Calculations on the recoil ejection of HfF from the surface of bare a-HfO₂ modified by 2:1 F-for-O replacement (7.5/nm²) (HfF launched outward along the surface normal with 15.19 eV, all its atoms at one velocity, 1 Hf-O and 5 Hf-F surface bonds, Hf 2.21 Å below the highest atom, 1.19 nm² cell at 0 K, single run, the outgoing fragment being the kicked atoms with any ligands still hanging on, minus any that broke away) with r2SCAN molecular dynamics (remark: may be off, as the trajectory didn't conserve energy well; a learned potential made the glass) yield a decelerating force on the departing fragment at 14.75 fs of 4.92 eV/Å, a decelerating force on the departing fragment at 27.58 fs of 6.36 eV/Å, a decelerating force on the departing fragment at 46.87 fs of 6.11 eV/Å, a decelerating force on the departing fragment at 65.16 fs of 1.80 eV/Å, a decelerating force on the departing fragment at 87.57 fs of 4.14 eV/Å and a decelerating force on the departing fragment at 116.18 fs of -1.85 eV/Å.

With r2SCAN molecular dynamics, we obtain for the recoil ejection of F from the surface of (100)-oriented Si₀.₅Ge₀.₅ (2×1 reconstruction, starting termination of one H per dimer atom, subsequent HF uptake of 2.4 nm⁻²) (kick along the outward normal to the F atom, which has 1 F-Si bond to the surface and is outermost, 1.22 nm² cell at 0 K, one trajectory after a recoil of 5.374 eV, the departing fragment being the kicked atoms with any ligands that hung on them, less any that have broken away) (remark: may be off, as the trajectory didn't conserve energy well) a decelerating force on the departing fragment at 7.6 fs of 3.82 eV/Å, a decelerating force on the departing fragment at 16.44 fs of 4.02 eV/Å, a decelerating force on the departing fragment at 32.94 fs of 4.35 eV/Å and a decelerating force on the departing fragment at 112.44 fs of 3.13 eV/Å.

Calculations on the recoil ejection of SiCl from the surface of (0001) surface of β-Si₃N₄ bearing 6.0 Cl and 6.0 NH per nm² (SiCl given 33.22 eV along the outward surface normal as one unit, bound by 3 Si-N bonds, Si 1.80 Å beneath the top atom, 1.50 nm² cell, T = 0 K, one MD run, leaving fragment counted as the kicked atoms and any ligands that stayed on them, without those that detached) with r2SCAN molecular dynamics yield a decelerating force on the departing fragment at 5.39 fs of 7.49 eV/Å, a decelerating force on the departing fragment at 10.87 fs of 9.02 eV/Å, a decelerating force on the departing fragment at 16.49 fs of 6.71 eV/Å, a decelerating force on the departing fragment at 23.2 fs of 4.04 eV/Å, a decelerating force on the departing fragment at 29.08 fs of 2.91 eV/Å and a decelerating force on the departing fragment at 36.12 fs of 3.07 eV/Å.

With r2SCAN molecular dynamics, we obtain for the recoil ejection of MoCl from the surface of one-layer MoS₂ with 8.6 S atoms per nm² replaced by Cl (single trajectory, E_recoil = 12.84 eV, MoCl with its bridging ligands kicked collectively along the outward normal, 3 Mo–S + 2 Mo–Cl + 2 Cl–Mo bonds to the surface, Mo depth 1.97 Å below the top atom, cell area 1.40 nm², 0 K, leaving fragment = kicked atoms + ligands still attached − any lost) a decelerating force on the departing fragment at 147.56 fs of 1.08 eV/Å, a decelerating force on the departing fragment at 177.28 fs of 1.37 eV/Å, a decelerating force on the departing fragment at 219.75 fs of 1.10 eV/Å, a decelerating force on the departing fragment at 270.71 fs of 0.31 eV/Å, a decelerating force on the departing fragment at 314.7 fs of 0.83 eV/Å and a decelerating force on the departing fragment at 369.91 fs of 0.30 eV/Å.

Calculations on the recoil ejection of AlF from the surface of a-Al₂O₃ with F (reconstructed) (AlF (bridging ligands included) given a 20.1 eV kick normal to and out of the surface, 3 Al-O and 1 F-Al bonds to the surface, Al lying 2.74 Å below the top atom, 1.11 nm² lateral cell, 0 K, one MD run, desorbing fragment = kicked atoms with retained ligands, minus any fragments that broke loose) with r2SCAN molecular dynamics (remark: a learned potential made the glass) yield a decelerating force on the departing fragment at 5.92 fs of 4.18 eV/Å, a decelerating force on the departing fragment at 12.05 fs of 5.17 eV/Å, a decelerating force on the departing fragment at 18.43 fs of 6.18 eV/Å, a decelerating force on the departing fragment at 24.96 fs of 6.54 eV/Å, a decelerating force on the departing fragment at 33.74 fs of 6.70 eV/Å and a decelerating force on the departing fragment at 43.86 fs of 4.36 eV/Å.

Calculations on the recoil ejection of MoH from the surface of H-modified Mo(110) (7.2 H nm⁻² added to the bare surface) (single trajectory, E_recoil = 8.089 eV, whole-group kick of MoH (shared ligands counted) outward along the normal, 10 Mo-Mo + 1 Mo-H + 2 H-Mo anchoring bonds, Mo depth 1.11 Å below the highest atom, 0.84 nm² cell at 0 K, departing fragment = kicked atoms + attached ligands − anything broken off) with r2SCAN molecular dynamics yield a decelerating force on the departing fragment at 13.99 fs of 3.02 eV/Å, a decelerating force on the departing fragment at 27.19 fs of 2.18 eV/Å, a decelerating force on the departing fragment at 42.59 fs of 2.69 eV/Å, a decelerating force on the departing fragment at 60.13 fs of 2.75 eV/Å, a decelerating force on the departing fragment at 82.13 fs of 1.63 eV/Å and a decelerating force on the departing fragment at 110.73 fs of 1.34 eV/Å.

With r2SCAN molecular dynamics, we obtain for the recoil ejection of SiHCl2 from the surface of Si(110), with one H on each top Si atom, then modified (added HCl: 2.4 per nm²) (kick along the outward normal to the group SiHCl2 as a whole, which has 1 Si-Si bond to the surface and whose Si lies 1.19 Å below the highest atom, 1.25 nm² cell at 0 K, one trajectory after a recoil of 6.352 eV, the departing fragment being the kicked atoms with any ligands that hung on them, less any that have broken away) a decelerating force on the departing fragment at 145.99 fs of 1.69 eV/Å and a decelerating force on the departing fragment at 187.79 fs of 1.69 eV/Å.